La4PdIrSn8 (space group Cm, #8) by DFT-PBEsol → E_form -0.75 eV per atom